Task: estimate the DFT-LDA result for the V_Te⁰ defect (next to 3 Ga and 3 Ge) in Ge2SbGaTe5 (P3m1, No. 156) (simulation box of 36 atoms).
Answer: DOS within ~0.4 eV of EF 0.297 states/eV per atom

Task: estimate the PBE+D3(BJ) result for a free-standing 2D crystal of ordered GaTe0.5Se0.5 (R3m, No. 160) (1 ML).
Answer: cleaving energy 0.32 J/m2

Task: estimate the DFT (PBE) result for B2 AuZn (Pm-3m).
Answer: DOS within ~0.2 eV of EF 0.238 states/eV per atom and mean Fermi speed 14.87 10⁵ m/s

Task: estimate the DFT-LDA result for the (10-10) surface of L11 NiCu (R-3m) (5.6 Å film).
Answer: γ_surf 2.55 J/m2

Q: What does DFT (r2SCAN) give for a (11-20) film of Li (about 8 Å thick, with Ag for the outermost Li)?
A: The DOS within ~0.2 eV of EF is 0.308 states/eV per atom.

Q: What does PET-OMat-S (machine-learned potential) give for a (11-20)-oriented ZnSiCS surface (R3m, No. 160) (8.2 Å slab)?
A: The γ_surf is 0.73 J/m2.

Q: What does DFT (r2SCAN) give for RuPdGeSi (P2_1, No. 4)?
A: The DOS within ~0.2 eV of EF is 0.132 states/eV per atom.

Task: estimate the DFT (r2SCAN) result for a (110) thin film of SrAg2 (approx. thickness 8 Å, Li instead of the outermost Ag).
Answer: E_vac − EF 2.68 eV

Q: What does PET-OMat-S (machine-learned potential) give for CoNiCu (P3m1, No. 156) (remark: without LO-TO splitting)?
A: The maximum zone-center phonon frequency (no LO-TO splitting) is 267 cm^-1.

Task: estimate the MACE-MPA-0 (machine-learned potential) result for the In_Si defect in ordered Sn0.5Si0.5O2 (Cmmm, No. 65) (sublattice concentration 1/4).
Answer: ΔE_sub 3.72 eV

Q: What does DFT (PBEsol) give for a (110)-oriented TiTaSi4 surface (F222, No. 22) (4.1 Å slab)?
A: The DOS within ~0.2 eV of EF is 0.587 states/eV per atom.

Q: What does r2SCAN+rVV10 give for Li2CaNb2O7 (Cmcm, No. 63) (remark: doubtful)?
A: The hole effective mass (harmonic mean over directions) is 2.215 mₑ.

Q: What does DFT (r2SCAN) give for Mo substituting for V in A15 V3Si (Pm-3n) (1 in 24)?
A: The DOS within ~0.4 eV of EF is 1.145 states/eV per atom.

Q: What does RPBE give for a (11-20)-oriented ordered Ga0.5Al0.5N surface (P3m1, No. 156) (4.7 Å slab) (remark: doubtful: it includes the strain energy of another functional's geometry)?
A: The γ_surf is 1.90 J/m2.

Task: estimate the r2SCAN+SOC result for the W_Mo defect (site 2 of 2) in δ3-MoN (sublattice concentration 1/16) (remark: doubtful: it includes the strain energy of another functional's geometry).
Answer: ΔE_sub 0.50 eV

Task: estimate the DFT (PBEsol) result for the As_Ga⁰ defect (site 1 of 3) in Ga5AlAs6 (R3, No. 146) (simulation box of 24 atoms).
Answer: average nearest-neighbor outward relaxation at the defect site 0.118 Å and maximum host-atom displacement 0.125 Å

Q: What does PW91 give for the (100) surface of TaTiSi2 (Cmmm) (5.4 Å film)?
A: The theoretical energy band gap is 0.00 eV.

Task: estimate the optB88-vdW result for the (110) surface of WMoSi4 (P4/mmm) (9.0 Å film).
Answer: DOS within ~0.2 eV of EF 0.446 states/eV per atom

Q: What does PET-OMat-S (machine-learned potential) give for Sn3Si8Ge (P31m)?
A: The Hill-averaged shear modulus GH is 41.07 GPa, the aggregate Young's modulus Y (VRH) is 101.5 GPa, the maximum zone-centre vibrational frequency of the computational cell is 440.3 cm^-1, the ΔE_mix vs. P3m1 SnGe3 and P3m1 SnSi3 is 5.158 meV atom⁻¹, the Voigt-Reuss-Hill Poisson ratio ν_VRH is 0.236 and the Vickers hardness predicted by an empirical model is 6.202 GPa.

Task: estimate the PW91 result for Ga substituting for Al in NiCuAl (I4mm) (1 in 9) (remark: doubtful: it includes the strain energy of another functional's geometry).
Answer: ΔE_sub 0.63 eV

Task: estimate the DFT (PBE) result for Ba2WTeO8 (I-4, No. 82).
Answer: theoretical energy band gap 3.27 eV

Q: What does rev-vdW-DF2 give for a sheet of TaNbS2Se2 (Cm) (1 layer)?
A: The cleaving energy is 0.40 J/m2.

Task: estimate the PW91 result for the H_O defect in RuO2 (Pa-3, No. 205) (sublattice concentration 1/16) (remark: doubtful: it includes the strain energy of another functional's geometry).
Answer: ΔE_sub 2.89 eV

Q: What does DFT (r2SCAN) give for a (001)-oriented ZnS surface (P4_2/mnm, No. 136) (15.2 Å slab)?
A: The γ_surf is 0.58 J/m2.

Q: What does DFT (PBE) give for the (110) surface of ZrTaC2 (P4/mmm) (4.6 Å film)?
A: The average nearest-neighbor distance is 2.205 Å, the height difference between the highest and lowest nuclei in the film is 2.317 Å and the closest atom–atom distance is 2.125 Å.

Q: What does DFT-LDA give for the V_W⁰ defect in WB (C2/c, No. 15) (simulation box of 32 atoms)?
A: The average nearest-neighbor outward relaxation at the defect site is -0.064 Å and the maximum host-atom displacement is 0.116 Å.

Task: estimate the DFT (PBEsol) result for a (001)-oriented B20 CrSi surface (4.5 Å slab) (remark: doubtful).
Answer: average nearest-neighbor distance 2.246 Å, height difference between the highest and lowest nuclei in the film 2.739 Å and closest atom–atom distance 2.156 Å

Q: What does DFT (PBE) give for the (11-20) surface of Rb2PdC2 (P-3m1) (8.2 Å film)?
A: The average nearest-neighbor distance is 2.105 Å, the height difference between the highest and lowest nuclei in the film is 5.433 Å and the closest atom–atom distance is 1.272 Å.

Q: What does DFT (PBEsol) give for a (100)-oriented Cs2SnBrCl5 surface (I4mm, No. 107) (14.8 Å slab)?
A: The γ_surf is 0.09 J/m2.

Task: estimate the DFT (PBE) result for a (100)-oriented ordered Ta0.5Nb0.5P surface (Imm2, No. 44) (10.0 Å slab).
Answer: average nearest-neighbor distance 2.482 Å, height difference between the highest and lowest nuclei in the film 8.464 Å and closest atom–atom distance 2.395 Å

Task: estimate the MS2 result for a vanadium-for-W substitution in alpha-WSi2 (dopant: V, 11.1%).
Answer: DOS within ~0.4 eV of EF 0.175 states/eV per atom

Q: What does MACE-MPA-0 (machine-learned potential) give for Sc4CN3 (Pm-3m, No. 221)?
A: The Hill-averaged shear modulus GH is 130.8 GPa, the aggregate Young's modulus Y (VRH) is 312.5 GPa, the maximum zone-centre vibrational frequency of the computational cell is 531.8 cm^-1, the ΔE_mix vs. Fm-3m ScN and Fm-3m ScC is 34.84 meV atom⁻¹, the Voigt-Reuss-Hill Poisson ratio ν_VRH is 0.195 and the polycrystalline longitudinal sound velocity is 9.232 km/s.